First-principles data

AgMgScBr6 [No. 149]
functional: optB86b-vdW
density: 4.37 g/cc
formation energy ΔEcp relative to the most competing phases: 12 meV per atom

sodium bismuth disulfide [No. 227]
functional: r2SCAN
density: 5.16 g/cc
formation energy ΔEcp relative to the most competing phases: -94 meV per atom
cohesive energy: 3.19 eV per atom

NiCuZn [I4mm]
functional: PBEsol
density: 9.04 g/cc
electronic density of states at the Fermi level N(EF): 0.37 per eV per atom

BaMg2P2 [No. 164]
functional: r2SCAN+rVV10
density: 3.31 g/cc
formation energy ΔEcp relative to the most competing phases: -120 meV per atom
cohesive energy: 3.72 eV per atom

Cd2B5O9I·H2O [No. 1]
functional: PBEsol
density: 4.45 g/cc

Pt2CuIn [No. 123]
functional: r2SCAN
density: 15.38 g/cc
formation energy ΔEcp relative to the most competing phases: 81 meV per atom
cohesive energy: 4.77 eV per atom
electronic density of states at the Fermi level N(EF): 0.25 per eV per atom

AgCuHgI2Br2 [No. 5]
functional: r2SCAN+rVV10
density: 6.00 g/cc
formation energy ΔEcp relative to the most competing phases: 30 meV per atom
cohesive energy: 2.33 eV per atom

Cs2PbHgBr6 [No. 225]
functional: r2SCAN+rVV10
density: 5.15 g/cc
formation energy ΔEcp relative to the most competing phases: 23 meV per atom
cohesive energy: 2.75 eV per atom